HLE17 predicts that the (001) face of LaBi₂Sb₂ (space group Cmcm, No. 63) (9.5 Å film) has a work function φ of 4.59 eV.